pyrochlore Hf₂La₂O₇ (Fd-3m) by BLYP (remark: without LO-TO splitting) -> highest optical phonon frequency at Γ 714 1/cm [experiment: highest zone-centre phonon = 755 cm⁻¹ (pyrochlore, powder, highest Raman-active mode, F2g, Raman spectroscopy)]